[optB88-vdW] RhPtNi2 (space group I-4m2), (1 0 0) surface plane, d_slab = 7.3 Å (remark: doubtful: it includes the strain energy of another functional's geometry): surface energy = 2.42 J/m²